Simulation summary

1. HfRh4Zn2In (P4/mmm): r²SCAN field gradient Vzz (In) 0.45 ×10²¹ V/m², field gradient's asymmetry (In) 0.00, quadrupole coupling size (In) 8.36 MHz, highest NQR line (In) 1.39 MHz
2. Ag3GeS4 (I-42m): r²SCAN states at the Fermi level per eV per atom of its element (Ag 4d) 0.72, states at the Fermi level per eV per atom of its element (Ge 4s) 0.008, states at the Fermi level per eV per atom of its element (Ge 4p) 0.044, states at the Fermi level per eV per atom of its element (S 3p) 1.29
3. ScPd2Ge3 (I4/mmm): r²SCAN electrons per atom (filled shells, Sc 3d) 1.8, band centre from the Fermi level (filled shells, Sc 3d) -1.75 eV, electrons per atom (filled shells, Pd 4d) 9.2, band centre from the Fermi level (filled shells, Pd 4d) -3.99 eV, electrons per atom (filled shells, Ge 4s) 1.4, band centre from the Fermi level (filled shells, Ge 4s) -8.98 eV
4. La3 Mg4 Rh4 (Immm): r²SCAN elastic constant (C11) 105 GPa, elastic constant (C12) 67.8 GPa, elastic constant (C13) 70.1 GPa, elastic constant (C22) 110 GPa, elastic constant (C23) 47.5 GPa, elastic constant (C33) 98.9 GPa
5. La6RuRh2Ir (R3): r²SCAN volume 29.4 Å³/atom
6. Pd3 Ru1 Sc4 (P4/mmm): r²SCAN (remark: metallic, and in good metals electrons carry most of the heat) electronic thermal conductivity by Wiedemann Franz at 300 K 74 W/(m K), bulk over shear modulus 2.62, longitudinal sound speed 5.20 km/s, transverse sound speed 2.61 km/s, mean sound speed 2.93 km/s, Debye temperature 337 K, minimum lattice thermal conductivity 0.86 W/(m K)
7. Ba3 Mg3 Zn8 (Immm): r²SCAN electrons per atom (filled shells, Ba 5p) 6.0, band centre from the Fermi level (filled shells, Ba 5p) -13.63 eV, electrons per atom (filled shells, Zn 3d) 10, band centre from the Fermi level (filled shells, Zn 3d) -7.30 eV
8. Tl3LaO6 (P21/m): r²SCAN nearest neighbours (Tl–O) 2.19 Å, nearest neighbours (La–O) 2.42 Å